Task: estimate the r²SCAN+U result for TlCrCl3 (space group No. 15).
Answer: atomic volume 25.0 Å³ per atom